DFT results

Crystal  Space group  Case  Functional  Remark  Result
amorphous SiO2 with 4.1×10¹⁴ OH/cm²  -  reaction O-H* + Ru(PhEt)(Et-chd) → O-Ru(PhEt)(Et-chd·H)* (Ru(PhEt)(Et-chd) = (1-ethyl-1,4-cyclohexadiene)(ethylbenzene)ruthenium) at a full inhibitor layer of bis(dimethylamino)dimethylsilane (bound by SiMe2(NMe2)2 + H* → SiC4H12N* + C2H7N; 2.1 per nm²), supercell area 1.45 nm², p_gas = 10 Pa  transition-state theory on r2SCAN+rVV10  not checked against measurements; a structure isn't fully relaxed; from a constrained structure, not a true saddle; includes a rearrangement of the surface; one patch of a glass that a learned potential made; the slab has a lower form; with estimated vibrations  log10(ν / s⁻¹) of the reaction out of the adsorbed state at 250 °C 13.0; log10 k_fwd (k_fwd in s⁻¹, adsorbed reactant) at 250 °C -24.7
gaseous SiCl3(OMe)  -  name: trichloro(methoxy)silane  ωB97X-D3(BJ)  -  zero-point vibrational energy 1.333 eV
GaMe3 adsorbed on bare Ti(0001)  -  coverage 0.84 per nm², intact  r2SCAN+rVV10  the slab's magnetism is unchecked; the slab's magnetism is probably much exaggerated; at best metastable, as a reacted form is lower in r2SCAN+rVV10; some Bader basins are ill defined  Bader charge on the adsorbate (net, positive for electron loss) -1.13 e
layered hexagonal AlN doped with 4.17 cat% B, held flat  -  film constrained in plane to the (0001) net of the wurtzite phase, equibiaxial strain +1%, alloy modeled by one Al46B2N48 SQS  DFT (LDA)  not checked against measurements  total energy relative to the wurtzite-structure film 334.0 meV per formula unit
dissociation of adsorbed CH3CHCH2 into adsorbed CH3CHCH and an adsorbed H atom on Si-terminated PtSi(011) (axes b < a < c)  -  -  harmonic transition-state theory on optB88-vdW//rev-vdW-DF2  the same calculation in rev-vdW-DF2 missed its lab check on barriers  log10(k_f/s⁻¹) at 200 °C -3.6; log10(k_f/s⁻¹) at 300 °C -0.7; log10(k_f/s⁻¹) at 400 °C 1.4; log₁₀(k_−1/s⁻¹), reverse step, per site with θ = 1 for each reacting adsorbate, T = 300 °C -1.1; common logarithm of the reaction probability per molecule striking the surface from the gas at 300 °C -4.2
the gas-phase dissociation SiMe2(vinyl)⁺ → SiMe(vinyl) + CH3⁺  -  -  ωB97M-V//ωB97X-D3(BJ)  not checked against measurements  D(0 K) 6.26 eV
LiAg2Ge (lithium silver germanide)  #225  -  r2SCAN + Boltzmann transport with electron-phonon scattering  this method missed its lab check on Hall coefficients for a constant mean free path; the phonons aren't converged  low-field Hall coefficient R_0 at T = 295 K 1.19 ×10⁻¹⁰ m³/C; phonon-limited μ_H(295 K) 9.0 cm²/(V s)
bare GaN(10-10)  -  ordered monolayer of the thiol C12H26S (R-SH → RS* + H*, R = dodecyl, H* on a surface anion), 3.04 molecules per nm², 1 per cell  r2SCAN+rVV10 on rev-vdW-DF2 geometries  this kind of calculation missed its lab check; such changes were mostly too negative  vacuum level shift ΔE_vac on coating, excluding band bending -0.06 eV
loss of one F atom from adsorbed BH2F to the Ru(0001) surface, leaving BH2* and F*  -  -  harmonic transition-state theory on RPBE//rev-vdW-DF2  -  log₁₀(k_−1/s⁻¹), reverse step, per site with θ = 1 for each reacting adsorbate, T = 300 °C 9.5; common logarithm of the reaction probability per molecule striking the surface from the gas at 300 °C -2.3
Y,Ta-codoped polar orthorhombic HfO2 (Pca2₁) with 6.25% Y and 6.25% Ta on the cation sites  -  cell and ions relaxed to zero stress, single Hf28Y2Ta2O64 SQS cell  DFT-HSE06  -  average low-frequency dielectric constant at constant strain 21.5; static relative permittivity ε_r along the long axis a at constant strain 18.9; static relative permittivity ε_r along the b axis at constant strain 23.5; static dielectric constant parallel to the polarization axis c at constant strain 22.1
amorphous InGaZnO4  -  O atom (bonded to 1 In, 2 Ga and 1 Zn; 3.47 Å from the defect) at interstitial H (charge -1; as a hydroxyl; nearest metals Ga at 2.5 Å, Ga at 2.5 Å, Zn at 2.6 Å, Zn at 3.0 Å and In at 3.3 Å)  DFT-r2SCAN  not checked against measurements; a learned potential made the glass; it may ionize in a larger cell; metals trap two of the electrons, and in HSE06 such forms are almost never as stable as charge +1; includes a lasting rearrangement of the glass; without the cell's charged background, about 0.2 eV higher per unit of positive charge; with the core hole its sign may differ  initial-state O 1s core-level binding energy shift relative to the O average in the defect-free film -0.12 eV; initial-state O 1s core-level shift (CLS) from the same atom's binding energy in the pristine structure 0.09 eV
wurtzite-type GaN with lithium substituted on 12.5% and tantalum on 12.5% of the cation sites  -  zero stress, one Ga36Li6Ta6N48 special quasirandom structure (SQS), single-domain  r2SCAN+rVV10  functionals disagree widely  e33 (clamped-ion) -0.68 C/m²; ionic contribution to the piezoelectric coefficient e33 0.46 C/m²
bare Mo(110) surface  -  ordered monolayer of the phosphonic acid C10H6F17O3P (R-PO(OH)2 → RPO3H* + ½ H2, R = 1H,1H,2H,2H-perfluorodecyl)  optB88-vdW on rev-vdW-DF2 geometries  this kind of calculation missed its lab check  SAM packing density with the lowest energy per adsorbate (2.38 vs 2.86 vs 3.58) 3.58 molecules/nm²
monoclinic hafnium oxide  #14  carbon incorporated on the oxygen sublattice, O site with 3 Hf ligands, mean bond length 2.08 Å, net spin moment 0 μB when the charge is +2 and 1 μB when it is +1, metastable geometry at charge +2  DFT-HSE06  one charge is never the lowest (negative U); the spin is unsure  ΔQ (+2/+1) 2.62 amu^½ Å; largest shift in atomic position between the relaxed +2 and +1 charge states 0.18 Å
a-InGaZnO (In:Ga:Zn = 2:1:1)  -  In atom (bonded to 6 O at 2.09 to 2.33 Å), pristine, quenched model 5  r2SCAN with semicore states  such values missed their lab check, which had only other elements; a learned potential made the glass  nuclear quadrupole interaction constant C_Q(¹¹⁵In) -260 MHz
adsorbed IrI2 on Al/Ir-terminated IrAl(110)  -  -  rev-vdW-DF2  -  Bader charge on the adsorbate (net) -1.17 e; work-function difference between the surface with and without the adsorbate, one adsorbate per 1.02 nm² -0.25 eV; harmonic ν_max of the adsorbate 197 cm⁻¹
wurtzite AlN doped with 33.3% Y on the cation sites  -  (0001) film, in-plane biaxial strain 0%, a single quasi-random Al32Y16N48 configuration  r2SCAN+rVV10  this method missed its lab check  high-frequency relative permittivity ε_∞ perpendicular to c 5.18; electronic dielectric constant along [0001] 5.25
dissociative electron attachment to gas-phase InHI yielding InI⁻ + H  -  -  PBE0-D3(BJ)//ωB97X-D3(BJ)  not checked against measurements  thermodynamic energy threshold E_thr at 0 K 0.14 eV
TS3 of the aqueous Si(NHSiH3)2(NH2)-NHSiH3 + H3PO4 reaction (Si–N cleavage, cluster model of SiN_x)  -  3 further explicit waters, etchant at 1 mol/L, associative path; at this point: Si-N breaks  B3LYP-D4/C-PCM  -  distance between the central Si and the leaving N 2.564 Å; absolute value of the imaginary frequency 141 cm⁻¹
amorphous indium gallium oxide with an atomic In:Ga ratio of 1:2  -  O atom (bonded to 3 Ga; 2.51 Å from the defect) at interstitial H (charge +1; as a hydroxyl; nearest metals Ga at 2.4 Å, In at 2.5 Å, Ga at 2.6 Å, In at 2.7 Å and Ga at 2.8 Å)  DFT-r2SCAN  such values missed their lab check; a learned potential made the glass  electric quadrupole coupling constant C_Q of the O-17 nucleus 6.49 MHz; η_Q 0.62
dititanium nitride  #136  copper incorporated on the nitrogen sublattice, element-rich limits at μ_i = μ_i(pure element) or where a vacancy formation energy reaches zero, other compounds neglected  RPBE on r2SCAN geometries  not checked against measurements  heat of solution of bulk copper at the Ti-rich limit 2.85 eV; heat of solution of bulk copper at the N-rich limit 6.40 eV
Si0.5Ge0.5(100)-(2×1), with one H on each dimer atom  -  surface Si atom (bonded to 2 Si and Ge, and to O of the adsorbate; 1.3 Å below the adsorbate-free surface's top heavy atom) beside adsorbed atomic O, coverage 0.82 per nm²  HSE06 ΔSCF on r2SCAN+rVV10 geometries  one random arrangement of the alloy; a bond of the surface opens  E_B(Si 2p3/2) (adsorbate-free surface E_vac = 0, calibrated to one experimental line) 104.83 eV; Si 2p3/2 chemical shift referenced to the substrate's own Si 2p3/2 line 0.83 eV
La-for-Hf substitution at the (110)-plane 180° ferroelectric domain wall in o-phase (Pca2_1) Hf0.5Zr0.5O2  -  with the tetragonal pattern reversed and the polar layers in register, cations ordered in planes that alternate along c, charge -1, defect at (0, 0, 0) of the non-polar parent's cell, one defect per 74 Å² of wall  LDA on r2SCAN+rVV10 geometries  not checked against measurements; the wall slides freely from some places; the wall is held partway through a step, so it depends on the defects' spacing; uncorrected for its images' field, which can attract the wall  trapping energy of the defect at the domain wall, positive if attractive 0.139 eV
silicon  -  complex of zinc at a substitutional site and iron at an interstitial site, net magnetization 4 μB (q = 0), 3 μB (q = -1)  DFT-r2SCAN  such values missed their lab check  FWHM at 0 K of the luminescence from electron capture by a centre of charge 0 0.09 eV; FWHM at 0 K of the luminescence from hole capture by a centre of charge -1 0.08 eV